First-principles data

SnGeSi2O8 (C2) was studied in SevenNet-0 (machine-learned potential), where its lowest optical phonon at the zone centre (negative if imaginary) equals 61.22 cm⁻¹.